With DFT-r2SCAN, we obtain for body-centered cubic aluminium (at 2 gigapascals) a mean density of states in a window of roughly ±0.2 eV centred on EF of 0.379 states/eV per atom, a ⟨vF⟩ of 16.71 10⁵ m/s, a c11 of 68.28 GPa, a c12 of 105.4 GPa and a c44 of 64.32 GPa.